crystal; theory; result
cyclo[CCCH2CH2CHCHCH2CH]_ad + O_ad → cyclo[CCCH2CH2CCHCH2CH]_ad + OH_ad on the (211) surface of Rh; rev-vdW-DF2; "r(C···H) of the scissile bond in the transition structure 1.37 angstrom; hydrogen-oxygen distance in the activated complex (bond being formed) 1.22 angstrom; rigid-slab imaginary frequency at the first-order saddle point, given as a positive number 1367 1/cm; q_Bader(ads) at the TS -0.91 e; ΔE_ZPE‡ for the forward reaction -0.20 eV"
the reaction CH2C(CH2)CH2O* → CH2C(CH2)CHO* + H* on Ru(0001); rev-vdW-DF2; "r(C···H) of the scissile bond in the transition structure 1.49 angstrom; rigid-slab imaginary frequency at the first-order saddle point, given as a positive number 770 1/cm; q_Bader(ads) at the TS -0.74 e; ΔE_ZPE‡ for the forward reaction -0.09 eV"
cyclo[CCCHCH(O)CHCH]_ad + O_ad → cyclo[CCCCHCH(O)CH]_ad + OH_ad on the (110) surface of Mo; rev-vdW-DF2; "r(C···H) of the scissile bond in the transition structure 1.51 angstrom; hydrogen-oxygen distance in the activated complex (bond being formed) 1.17 angstrom; rigid-slab imaginary frequency at the first-order saddle point, given as a positive number 1159 1/cm; q_Bader(ads) at the TS -3.15 e; ΔE_ZPE‡ for the forward reaction -0.17 eV"
decomposition of surface-bound CHCHCHCHC to surface-bound CCHCHCHC and hydrogen adatom on Ir(211); rev-vdW-DF2; "r(C···H) of the scissile bond in the transition structure 1.38 angstrom; rigid-slab imaginary frequency at the first-order saddle point, given as a positive number 540 1/cm; q_Bader(ads) at the TS -0.58 e; ΔE_ZPE‡ for the forward reaction -0.13 eV"